Calculated properties

| Crystal | Symmetry | Theory | Electron band mass [m0] |
|---|---|---|---|
| Rb2Ca2SbBi | P4mm, #99 | r2SCAN | 0.22 |
| NaAuSnSe2 | P2/c | r2SCAN | 0.33 |
| ordered CdPbSe0.5Te1.5 | P3m1, #156 | PBEsol | 0.25 |
| LaLu3Te4F4 | Imm2, #44 | PBEsol | 0.24 |
| SrCaAuP | F-43m, #216 | r2SCAN | 0.17 |
| Pb2MgN6C6O6 | R-3, #148 | r2SCAN | 1.14 |
| InGaPoSe2 | Cc, #9 | LDA | 0.12 |
| CaMgSi | F-43m, #216 | LDA | 0.36 |
| TiSiS4 | I41/amd | PBEsol | 1.19 |
| HfPtSi | F-43m, #216 | SCAN+rVV10 | 1.08 |
| AuInI4 | I-4 | SCAN+rVV10 | 0.32 |
| InAl2P2Bi | I-4m2, #119 | r2SCAN | 0.12 |